1. Hf$_{2}$TiPt$_{2}$Ni$_{2}$As$_{4}$ [Pm], Cu$_{\mathrm{Ni}}$ (9-fold site), substitution level 1/6: r²SCAN cell parameter a 6.419 Å, lattice parameter b 3.838 Å, unit-cell parameter c 7.405 Å, average distance from the dopant site to its 9 nearest neighbors 2.607 Å, ΔV$_{atom}$/V$_{atom}$ 0.599 %
2. CaFeO$_{2}$Cl [C2/m], neutral V$_{\mathrm{Fe}}$, 30-atom supercell: GGA-PBEsol (remark: not the ground state; doubtful: the moment doesn't fit the electron count, so bands are partly filled on this k-mesh) density of states within about 0.4 eV of the Fermi energy 0.335 states/eV per atom, spin polarization around the Fermi energy -28.68 %, net magnetic moment of the simulation cell (spin only) 18.91 μ_B, maximum local spin moment 2.919 μ_B
3. C14 YRu$_{2}$(10$\bar{1}$0) surface, 9.0 Å thick: r²SCAN+SOC vacuum work function 3.07 eV
4. La$_{2}$Pd$_{4}$Ge$_{3}$As [P4mm], neutral V$_{\mathrm{Ge}}$ (site 3 of 3), 30-atom host supercell, chemical potentials taken from the elemental phases: BEEF-vdW (remark: doubtful: it includes the strain energy of another functional's geometry) E$_{form}$ 1.49 eV
5. RbSnCl$_{2}$I(1 1 0) surface [P$\bar{1}$], 4.6 Å thick: HSE theoretical lowest direct bandgap 4.610 eV
6. Tl2ZnSiTe4 [I-42m], (100) surface, 16.7 Å film: r²SCAN surface formation energy 0.18 J m-2
7. HfNb$_{2}$Mo$_{8}$(0 0 1) surface [C2/m], 6.9 Å thick: HSE (remark: doubtful: it includes the strain energy of another functional's geometry) surface formation energy 3.28 J m-2
8. 1T-TiTe$_{2}$ [P$\bar{3}$m1]: PET-OMat-S (machine-learned potential) (remark: doubtful: it includes the strain energy of another functional's geometry) ΔE$_{f}$ -0.70 eV atom⁻¹; vs measured: formation enthalpy = -50.9 kcal/mol
9. LaAu$_{2}$ZnAl$_{2}$ [C2/m], Ni$_{\mathrm{Au}}$, substitution level 1/8: r²SCAN cell parameter a 7.561 Å, lattice parameter b 4.369 Å, unit-cell parameter c 7.206 Å, average distance from the dopant site to its 7 nearest neighbors 2.541 Å, ΔV$_{atom}$/V$_{atom}$ -1.520 %
10. ordered Cd$_{0.5}$Hg$_{0.5}$S$_{0.5}$Se$_{0.5}$(11$\bar{2}$0) surface [P3m1], 8.5 Å thick: HSE EA 4.24 eV
11. Ba$_{2}$FeCu$_{3}$Ga$_{10}$ [Cm]: HSE density of states within about 0.4 eV of the Fermi energy 0.271 states/eV per atom, excess enthalpy over a mechanical mixture of Immm BaFe$_{2}$Ga$_{5}$ and Immm BaCu$_{2}$Ga$_{5}$ 77.05 meV atom⁻¹
12. SrLa3Al8 [Cm]: AM05 density of states within about 0.4 eV of the Fermi energy 0.571 states/eV per atom